When tricarbonyl(1,3-cyclohexadiene)ruthenium adsorbed on a full inhibitor layer of acetic acid (bound by AcOH + OH* → C2H3O2* + H2O; 3.4 per nm²) on amorphous SiO2 with 4.1 OH per nm² (1.45 nm² cell) is calculated with HSE06-D3(BJ)//r2SCAN+rVV10 (remark: not checked against measurements; one patch of a glass that a learned potential made; the slab has a lower form), the molecular adsorption energy (negative if bound) is -0.75 eV.
We ran HSE06 (relaxed in HSE06) on interstitial F in amorphous In-Ga-Zn oxide (In:Ga:Zn = 2:2:1) (mean over sites, Fermi level at the conduction band minimum, against ½F2) (remark: a learned potential made the glass; not checked against measurements) and found that its formation energy (charge -1) is -3.23 eV.
When a C atom (bonded to H, 2 C and Mg; one of 5 alike) of intact adsorbed MgCp2 on Ir(111) slab with a p(2×2) array of O adatoms in threefold fcc positions (¼ monolayer) (adsorbed at a surface density of 0.98 × 10¹⁴ per cm²) is calculated with PBEsol ΔSCF on r2SCAN+rVV10 geometries (remark: not checked against measurements; partly dissociated, with a bond stretched by over 18%), the core-level C 1s binding-energy shift (relative to C bonded to H, 2 C and Mg in gaseous MgCp2, after adding the adsorbate-free surface's work function) is -0.41 eV.
When the aqueous species PdCl$_{3}$(OH)²⁻ (square-planar coordination, spin singlet) is calculated with B3LYP-D4/C-PCM with no outer waters, the shortest bond length from Pd to Cl is 2.364 Å, the longest bond length from Pd to Cl is 2.372 Å and the bond length from Pd to hydroxide is 2.024 Å.
When the gas-phase addition WO2Cl2 + H2 → WH(O)(OH)Cl2 is calculated with transition-state theory with Eckart tunneling on PBE0-D3(BJ)//ωB97X-D3(BJ) (remark: not checked against measurements; may be far slower at low pressure), the log10 of the rate constant in cm³ molecule⁻¹ s⁻¹ (100 °C, high-pressure limit) is -30.6, the log10 of the rate constant in cm³ molecule⁻¹ s⁻¹ (200 °C, high-pressure limit) is -26.9, the log10 of the rate constant in cm³ molecule⁻¹ s⁻¹ (300 °C, high-pressure limit) is -24.3 and the log10 of the rate constant in cm³ molecule⁻¹ s⁻¹ (400 °C, high-pressure limit) is -22.5.
We ran r²SCAN on a Zn atom (bonded to 4 O; 3.25 Å from the defect) at interstitial H (charge +1; as a hydroxyl; nearest metals Zn at 2.3 Å, In at 2.6 Å, Ga at 2.6 Å, Zn at 2.7 Å and In at 3.0 Å) in a-InGaZnO$_{4}$ (cooling rate 270 K/ps) (remark: not checked against measurements; a learned potential made the glass; without the cell's charged background, about 0.2 eV higher per unit of positive charge; with the core hole its sign may differ) and found that its initial-state Zn 1s binding-energy shift (relative to its element's mean in the defect-free film) is 0.16 eV and its initial-state Zn 1s binding-energy shift (relative to the same atom without the defect) is -0.17 eV.
When the reaction Si-O + HBr → Si-Br + H-O of one molecule with one Si-O bond in organosilicate glass (SiCOH) with one methyl group to each Si (modelled as Si22C22O33H66) (at one 1.64 Å bond picked for a low transition state, with the attacked Si bonded to O at 1.61, O at 1.64, O at 1.64 and C at 1.84 Å, and the leaving O to 2 Si at an angle of 127° to the bond) is calculated with r2SCAN+rVV10 (remark: this method missed its lab check on reaction energies; the glass is a bond-switching model), the reaction energy (from the free gas and the empty glass, negative if favourable) is 0.20 eV.
When yttrium-doped ZrO$_{2}$ in the polar Pca2_1 phase, Y on 12.5% of cation sites with compensating V_O on 3.12% of O sites (biaxially strained (+2%) (001) film, one Zr$_{28}$Y$_{4}$O$_{62}$ special quasi-random supercell, monodomain state, direction 1 the long axis and direction 3 the polar axis, with P measured from fluorite) is calculated with r²SCAN (remark: not checked against measurements; a more distorted form of the stress-free polar phase is lower), the piezoelectric constant d33,f of a clamped film (along its normal) is -4.92 pm/V.
We ran r2SCAN+rVV10 on the reaction HfCp2Me2 → Hf(C5H5)2Me* + Me* (HfCp2Me2 = bis(cyclopentadienyl)dimethylhafnium) on amorphous HfO$_{2}$ film surface with an areal OH density of 6.7/nm² (1.19 nm² periodic slab model) (remark: this method missed its lab check on barriers; a lower path may exist; one patch of a glass that a learned potential made) and found that its activation barrier (from the adsorbed state) is 1.28 eV and its transition-state energy (relative to the separated reactants) is 0.07 eV.
When the reaction O-[C4H12NSi]* + MoCl5 → O-MoCl4* + [C4H12NSi]Cl at a full inhibitor layer of bis(dimethylamino)dimethylsilane (bound by SiMe2(NMe2)2 + H* → SiC4H12N* + C2H7N; 1.8 per nm²) on amorphous Al2O3 with 7.2 OH per nm² (1.11 nm² cell) is calculated with rev-vdW-DF2//r2SCAN+rVV10 (remark: not checked against measurements; an unconfirmed saddle; one patch of a glass that a learned potential made; other bonds change too; the slab has a lower form), the transition-state energy (relative to the separated reactants) is 0.49 eV and the activation barrier (from the adsorbed state) is 1.11 eV.
When orthorhombic antipolar ZrO$_{2}$ (space group No. 61, Pbca) containing indium on 6.25% of its cation sites and charge-balancing oxygen vacancies on 1.56% of its O sites (cell and ions relaxed to zero stress, single Zr$_{30}$In$_{2}$O$_{63}$ SQS cell) is calculated with r²SCAN (remark: not checked against measurements), the energy relative to the polar Pca21 phase is -7.1 meV per formula unit.
We ran GGA-PBEsol on the $\mathrm{S_{Cu}}$ defect in Cu (copper) (remark: this method missed its lab check) and found that its change in formation energy at a hydrostatic volume change of -1.5% is 50 meV, its change in formation energy at a hydrostatic volume change of +1.5% is -50 meV, its change in formation energy at -2% biaxial strain in the (111) plane is 55 meV, its change in formation energy at +2% biaxial strain in the (111) plane is -106 meV, its change in formation energy at -1% strain under uniaxial stress along [100] is 3 meV and its change in formation energy at +1% strain under uniaxial stress along [100] is -8 meV.
We ran LAK + Landauer transport on interstitial O at the asymmetric 53° grain boundary (12 -10 -2 3)/(-4 -6 10 13) in hcp Ru (ML-potential energy ranking 83 of 161 (1 = lowest energy), solute loading 0.77 atoms per nm²) (remark: the same calculation in r2SCAN missed its lab check on pure metals' clean boundaries) and found that its specific resistance added to the clean boundary's is 0.035 fΩ m², its specific resistance is 0.830 fΩ m², its mean electron reflection probability (incident from the (12 -10 -2 3) grain) is 53.3 %, its mean electron reflection probability (incident from the (-4 -6 10 13) grain) is 60.4 % and its Landauer conductance per area is 0.6851 ×10¹⁵ S/m².
We ran scalar-relativistic MP2 on the isolated neutral Ne–Cs diatomic system (lowest electronic state found, head-on collision, vs. center-of-mass energy) (remark: not checked against measurements) and found that its distance of closest approach (at 1 eV) is 2.294 Å, its distance of closest approach (at 3 eV) is 1.987 Å, its distance of closest approach (at 10 eV) is 1.636 Å, its distance of closest approach (at 30 eV) is 1.300 Å, its distance of closest approach (at 100 eV) is 0.990 Å and its distance of closest approach (at 300 eV) is 0.755 Å.
We ran r2SCAN+rVV10 on layered hexagonal phase of Al$_{0.83}$Sc$_{0.17}$N with an yttrium cation fraction of 16.7%, constrained to stay flat (cell and ions relaxed to zero stress, single Al$_{32}$Sc$_{8}$Y$_{8}$N$_{48}$ SQS cell) and found that its volume per cation site is 23.08 Å³ and its c/a ratio is 1.273.
We ran scalar-relativistic r2SCAN on the isolated neutral Li–O diatomic system (lowest-energy state found, classical scattering from the repulsive branch, as a function of c.m. collision energy) (remark: not checked against measurements) and found that its momentum-transfer cross section (at 100 eV) is 0.804 Å², its momentum-transfer cross section (at 300 eV) is 0.352 Å², its momentum-transfer cross section (at 1000 eV) is 0.123 Å² and its momentum-transfer cross section (at 3000 eV) is 0.0354 Å².
When an In atom (bonded to 5 O; to 6 O without the defect; 3.16 Å from the defect) at an O vacancy (charge 0; the missing O was bonded to 2 Ga and 1 Zn; nearest metals Ga at 1.4 Å, Ga at 1.7 Å, Zn at 2.0 Å, Zn at 3.0 Å and In at 3.2 Å) in amorphous multicomponent oxide with In, Ga and Zn cations in a mole ratio of 2:1:2 is calculated with r²SCAN (remark: such values missed their lab check, which had only other elements; a learned potential made the glass), the quadrupole coupling C_Q of ¹¹⁵In is -276 MHz and the field-gradient asymmetry η is 0.23.
When the etch step (*Si)2(*SiCl)SiCl + HCl(g) → (*Si)2SiCl2 + *SiHCl (HCl breaking the Si-Si dimer bond; doped with P; P in place of a subsurface Si, two bonds from the site) on Si(100)-(2×1), with one Cl on each dimer atom (1.18 nm² cell) is calculated with transition-state theory on r2SCAN+rVV10 (remark: this method missed its lab check on barriers; a state is metallic, and so sensitive to the k-mesh; for very heavy doping, and the dopant's effect is uncertain by about 0.1 eV), the log10 of the rate of crossing the barrier in s⁻¹ (from the gas at 1 Torr, per free site, 25 °C) is -22.1, the log10 of the rate of crossing the barrier in s⁻¹ (from the gas at 1 Torr, per free site, 250 °C) is -11.4, the log10 of the rate of crossing the barrier in s⁻¹ (from the gas at 1 Torr, per free site, 600 °C) is -5.5, the log10 of the rate constant of crossing the barrier in s⁻¹ (from the adsorbed state, 25 °C) is -16.3 and the log10 of the rate constant of crossing the barrier in s⁻¹ (from the adsorbed state, 250 °C) is -4.8.
When NbNiB$_{2}$ (space group Pnma) (geometry optimized at the r²SCAN level, axis convention b < a < c) is calculated with r2SCAN + Boltzmann transport with a constant mean free path (remark: this method missed its lab check; the bands' parts of the mean Hall coefficient nearly cancel, so unequal scattering could change even its sign; so anisotropic that a polycrystal's value can lie far from the mean), the ordinary weak-field Hall coefficient at 295 K (negative if electron-like) (field along a) is -10.5 ×10⁻¹⁰ m³/C, the ordinary weak-field Hall coefficient at 295 K (negative if electron-like) (field along b) is 4.14 ×10⁻¹⁰ m³/C, the ordinary weak-field Hall coefficient at 295 K (negative if electron-like) (field along c) is 0.780 ×10⁻¹⁰ m³/C and the ordinary weak-field Hall coefficient at 295 K (negative if electron-like) (averaged over directions) is -1.86 ×10⁻¹⁰ m³/C.
We ran TASK on CaPd$_{5}$ (space group P6/mmm) (remark: not checked against measurements) and found that its ballistic conductance per area (across the (0001) plane) is 0.885 ×10¹⁵ S/m², its ballistic conductance per area (across the (10-10) plane) is 0.595 ×10¹⁵ S/m², its ballistic conductance per area (across the (11-20) plane) is 0.610 ×10¹⁵ S/m², its ballistic conductance per area (across the (10-11) plane) is 0.848 ×10¹⁵ S/m² and its ballistic conductance per area (mean over all planes) is 0.763 ×10¹⁵ S/m².
When an adlayer of CH3C on Si-terminated TiSi(210) (axes b < c < a) (0.97 nm² cell) is calculated with rev-vdW-DF2 (remark: not checked against measurements), the mean formation energy per adsorbate (1.0 per nm², against CH4(g) and H2(g)) is 1.65 eV, the mean formation energy per adsorbate (2.1 per nm², against CH4(g) and H2(g)) is 1.65 eV, the mean formation energy per adsorbate (3.1 per nm², against CH4(g) and H2(g)) is 1.65 eV, the mean formation energy per adsorbate (4.1 per nm², against CH4(g) and H2(g)) is 1.65 eV, the mean formation energy per adsorbate (5.1 per nm², against CH4(g) and H2(g)) is 1.79 eV and the mean formation energy per adsorbate (6.2 per nm², against CH4(g) and H2(g)) is 1.87 eV.
When the reaction Hf* + 4 F* + 3 CH3COOH(g) → Hf vacancy + HfF(CH3COO)3(g) + 3 HF(g) at a top Hf atom (originally bonded to 6 F) on (100) HfF$_{4}$ (in-plane supercell area: 1.52 nm2) is calculated with RPBE//r2SCAN+rVV10 (remark: r2SCAN+rVV10 missed its lab check on which materials etch), the overall reaction energy per atom removed is 1.74 eV.
When the gas-phase reaction cyclo[C(C(CH2)(CH3))CHCHC(CH3)CHCH] → cyclo[C(C(CH2)(CH3))CHCHC(CH2)CHCH] + H is calculated with r2SCAN-D4//PBE0-D3(BJ) (remark: not checked against measurements), the reaction enthalpy at 298 K is 346.0 kJ/mol.
When a C atom (in CH3; bonded to 3 H, and to Al of the surface) of reacted AlMe3 (split into C2H6Al (on Al and N) and CH3 (on Al)) on clean (10$\bar{1}$0) surface of AlN (adsorbed at a surface density of 1.08 × 10¹⁴ per cm²) is calculated with HSE06 ΔSCF on r2SCAN+rVV10 geometries (remark: not checked against measurements; other products may be lower), the core-level C 1s binding-energy shift (relative to C bonded to 3 H and Al in gaseous AlMe3) is -1.72 eV.